Simulation summary

Within r2SCAN meta-GGA, NaCaMgAlSi4O12 (space group C2) is found to have a ΔEf of -3.1 eV/atom.

Within r2SCAN+rVV10, Hf1 S1 Se2 (space group P2_1/m, monoclinic) is found to have a ΔEf of -1.3 eV/atom.

Ge1 Li2 S4 Zn1 (space group I-42m, tetragonal) was studied in r2SCAN meta-GGA, where its ΔEf equals -1.0 eV/atom.

Within r2SCAN meta-GGA, Al1 Nb1 Ni1 (space group Amm2, orthorhombic) is found to have a ΔEf of -0.5 eV/atom.

Within r2SCAN meta-GGA, cubic cesium lead bromide is found to have a ΔEf of -1.5 eV/atom.

Within r2SCAN meta-GGA, F2 Sr2 Te1 (space group I4/mmm, tetragonal) is found to have a ΔEf of -3.3 eV/atom.

Within r2SCAN+U+rVV10, Mg4 O5 V1 (space group I4/m, tetragonal) is found to have a ΔEf of -2.9 eV/atom.

rock-salt rubidium fluoride (non-spin-polarized) was studied in r2SCAN meta-GGA, where its ΔEf equals -2.9 eV/atom. Experiment gives RbF (Fm-3m) a formation enthalpy of -553.1 kJ/mol, or -2.866 eV/atom (298 K).

Li2 Mg1 Si1 (space group P-43m, cubic) was studied in r2SCAN meta-GGA, where its ΔEf equals -0.3 eV/atom.

Within r2SCAN meta-GGA, Co1 La1 Sb2 (space group P4/nmm, tetragonal) is found to have a ΔEf of -0.7 eV/atom.

Within r2SCAN meta-GGA, 2H-BaCoO3 (space group P63/mmc) is found to have a ΔEf of -2.1 eV/atom.

Within r2SCAN meta-GGA, double perovskite Ba2FeMoO6 (space group Fm-3m) is found to have a ΔEf of -2.6 eV/atom.

Within r2SCAN meta-GGA, Sr4Zn3Ga (space group Pm) is found to have a ΔEf of -0.3 eV/atom.

Fe1 Mo1 Ta4 (space group P4/mmm, tetragonal) was studied in r2SCAN meta-GGA, where its ΔEf equals -0.1 eV/atom.

Within r2SCAN meta-GGA, Al1 Zn2 Zr2 (space group P4/mbm, tetragonal) is found to have a ΔEf of -0.4 eV/atom.

Sr3SnCl8 (space group Pm) was studied in r2SCAN+rVV10, where its ΔEf equals -2.5 eV/atom.